Computed values

Tb2NiN (P6_3/mmc, #194) was studied in PBEsol, where its atomic volume equals 17 Å³/atom.